Calculated properties

r2SCAN run on Cu2B2Se3S (C2) finished: lattice thermal conductivity along a at 300 K by the Boltzmann equation in r2SCAN = 7.51 W/(m K), lattice thermal conductivity along b at 300 K by the Boltzmann equation in r2SCAN = 6.80 W/(m K), lattice thermal conductivity along c at 300 K by the Boltzmann equation in r2SCAN = 6.82 W/(m K), free path beyond which half of the heat is carried at 300 K by the Boltzmann equation in r2SCAN = 123.8 nm, mean lattice thermal conductivity with one isotope of each element at 300 K by the Boltzmann equation in r2SCAN = 7.19 W/(m K), share of the heat-carrying phonons' scattering that is by four-phonon collisions at 300 K by the Boltzmann equation in r2SCAN = 6.3 %
r²SCAN+rVV10 run on Ag2Ga2Te3S (C2, no. 5) finished: lattice thermal conductivity along a at 300 K by the Boltzmann equation in r2SCAN = 0.81 W/(m K), lattice thermal conductivity along b at 300 K by the Boltzmann equation in r2SCAN = 0.82 W/(m K), lattice thermal conductivity along c at 300 K by the Boltzmann equation in r2SCAN = 0.74 W/(m K), free path beyond which half of the heat is carried at 300 K by the Boltzmann equation in r2SCAN = 10.3 nm, mean lattice thermal conductivity with one isotope of each element at 300 K by the Boltzmann equation in r2SCAN = 0.76 W/(m K), share of the heat-carrying phonons' scattering that is by four-phonon collisions at 300 K by the Boltzmann equation in r2SCAN = 24.5 %
r²SCAN+rVV10 run on Zn5Te4Se (Imm2, no. 44) finished: lattice thermal conductivity along a at 300 K by the Boltzmann equation in r2SCAN = 12.16 W/(m K), lattice thermal conductivity along b at 300 K by the Boltzmann equation in r2SCAN = 10.32 W/(m K), lattice thermal conductivity along c at 300 K by the Boltzmann equation in r2SCAN = 11.35 W/(m K), free path beyond which half of the heat is carried at 300 K by the Boltzmann equation in r2SCAN = 193.8 nm, mean lattice thermal conductivity with one isotope of each element at 300 K by the Boltzmann equation in r2SCAN = 11.59 W/(m K), share of the heat-carrying phonons' scattering that is by four-phonon collisions at 300 K by the Boltzmann equation in r2SCAN = 15.3 %
r²SCAN+rVV10 run on MgHgZn2Te4 (I-42m) finished: lattice thermal conductivity along a at 300 K by the Boltzmann equation in r2SCAN = 2.38 W/(m K), lattice thermal conductivity along b at 300 K by the Boltzmann equation in r2SCAN = 2.38 W/(m K), lattice thermal conductivity along c at 300 K by the Boltzmann equation in r2SCAN = 1.83 W/(m K), free path beyond which half of the heat is carried at 300 K by the Boltzmann equation in r2SCAN = 41.3 nm, mean lattice thermal conductivity with one isotope of each element at 300 K by the Boltzmann equation in r2SCAN = 2.23 W/(m K), share of the heat-carrying phonons' scattering that is by four-phonon collisions at 300 K by the Boltzmann equation in r2SCAN = 26.0 %
r2SCAN run on SrTe3O8 (C2/c) finished: lattice thermal conductivity along a at 300 K by the Boltzmann equation in r2SCAN = 3.69 W/(m K), lattice thermal conductivity along b at 300 K by the Boltzmann equation in r2SCAN = 3.13 W/(m K), lattice thermal conductivity along c at 300 K by the Boltzmann equation in r2SCAN = 6.01 W/(m K), free path beyond which half of the heat is carried at 300 K by the Boltzmann equation in r2SCAN = 43.0 nm, mean lattice thermal conductivity with one isotope of each element at 300 K by the Boltzmann equation in r2SCAN = 4.48 W/(m K), share of the heat-carrying phonons' scattering that is by four-phonon collisions at 300 K by the Boltzmann equation in r2SCAN = 4.3 %
r2SCAN run on BaWN3 (P21/c, no. 14) finished: lattice thermal conductivity along a at 300 K by the Boltzmann equation in r2SCAN = 2.62 W/(m K), lattice thermal conductivity along b at 300 K by the Boltzmann equation in r2SCAN = 3.87 W/(m K), lattice thermal conductivity along c at 300 K by the Boltzmann equation in r2SCAN = 2.05 W/(m K), free path beyond which half of the heat is carried at 300 K by the Boltzmann equation in r2SCAN = 20.8 nm, mean lattice thermal conductivity with one isotope of each element at 300 K by the Boltzmann equation in r2SCAN = 3.13 W/(m K), share of the heat-carrying phonons' scattering that is by four-phonon collisions at 300 K by the Boltzmann equation in r2SCAN = 6.9 %
r2SCAN run on Sr3Sn2O7 (Cmc21) finished: lattice thermal conductivity along a at 300 K by the Boltzmann equation in r2SCAN = 2.04 W/(m K), lattice thermal conductivity along b at 300 K by the Boltzmann equation in r2SCAN = 2.38 W/(m K), lattice thermal conductivity along c at 300 K by the Boltzmann equation in r2SCAN = 2.79 W/(m K), free path beyond which half of the heat is carried at 300 K by the Boltzmann equation in r2SCAN = 25.5 nm, mean lattice thermal conductivity with one isotope of each element at 300 K by the Boltzmann equation in r2SCAN = 2.41 W/(m K), share of the heat-carrying phonons' scattering that is by four-phonon collisions at 300 K by the Boltzmann equation in r2SCAN = 14.5 %
r2SCAN run on HgZn2Te3 (Cc, no. 9) finished: lattice thermal conductivity along a at 300 K by the Boltzmann equation in r2SCAN = 1.79 W/(m K), lattice thermal conductivity along b at 300 K by the Boltzmann equation in r2SCAN = 1.56 W/(m K), lattice thermal conductivity along c at 300 K by the Boltzmann equation in r2SCAN = 1.84 W/(m K), free path beyond which half of the heat is carried at 300 K by the Boltzmann equation in r2SCAN = 112.6 nm, mean lattice thermal conductivity with one isotope of each element at 300 K by the Boltzmann equation in r2SCAN = 1.76 W/(m K), share of the heat-carrying phonons' scattering that is by four-phonon collisions at 300 K by the Boltzmann equation in r2SCAN = 22.7 %
r2SCAN run on Ga4GeS4 (Pa-3, no. 205) finished: lattice thermal conductivity along a at 300 K by the Boltzmann equation in r2SCAN = 8.79 W/(m K), lattice thermal conductivity along b at 300 K by the Boltzmann equation in r2SCAN = 8.79 W/(m K), lattice thermal conductivity along c at 300 K by the Boltzmann equation in r2SCAN = 8.79 W/(m K), free path beyond which half of the heat is carried at 300 K by the Boltzmann equation in r2SCAN = 332.8 nm, mean lattice thermal conductivity with one isotope of each element at 300 K by the Boltzmann equation in r2SCAN = 8.89 W/(m K), share of the heat-carrying phonons' scattering that is by four-phonon collisions at 300 K by the Boltzmann equation in r2SCAN = 3.8 %
r2SCAN run on Ca3SnN3 (R-3, no. 148) finished: lattice thermal conductivity along a at 300 K by the Boltzmann equation in r2SCAN = 4.69 W/(m K), lattice thermal conductivity along b at 300 K by the Boltzmann equation in r2SCAN = 4.69 W/(m K), lattice thermal conductivity along c at 300 K by the Boltzmann equation in r2SCAN = 3.57 W/(m K), free path beyond which half of the heat is carried at 300 K by the Boltzmann equation in r2SCAN = 61.1 nm, mean lattice thermal conductivity with one isotope of each element at 300 K by the Boltzmann equation in r2SCAN = 4.34 W/(m K), share of the heat-carrying phonons' scattering that is by four-phonon collisions at 300 K by the Boltzmann equation in r2SCAN = 6.8 %
r2SCAN run on BaSb2O6 (P-31m) finished: lattice thermal conductivity along a at 300 K by the Boltzmann equation in r2SCAN = 10.64 W/(m K), lattice thermal conductivity along b at 300 K by the Boltzmann equation in r2SCAN = 10.64 W/(m K), lattice thermal conductivity along c at 300 K by the Boltzmann equation in r2SCAN = 3.98 W/(m K), free path beyond which half of the heat is carried at 300 K by the Boltzmann equation in r2SCAN = 25.2 nm, mean lattice thermal conductivity with one isotope of each element at 300 K by the Boltzmann equation in r2SCAN = 8.48 W/(m K), share of the heat-carrying phonons' scattering that is by four-phonon collisions at 300 K by the Boltzmann equation in r2SCAN = 6.5 %
r2SCAN run on Cd2SeS (P3m1, no. 156) finished: lattice thermal conductivity along a at 300 K by the Boltzmann equation in r2SCAN = 8.22 W/(m K), lattice thermal conductivity along b at 300 K by the Boltzmann equation in r2SCAN = 8.22 W/(m K), lattice thermal conductivity along c at 300 K by the Boltzmann equation in r2SCAN = 8.12 W/(m K), free path beyond which half of the heat is carried at 300 K by the Boltzmann equation in r2SCAN = 211.6 nm, mean lattice thermal conductivity with one isotope of each element at 300 K by the Boltzmann equation in r2SCAN = 8.40 W/(m K), share of the heat-carrying phonons' scattering that is by four-phonon collisions at 300 K by the Boltzmann equation in r2SCAN = 36.5 %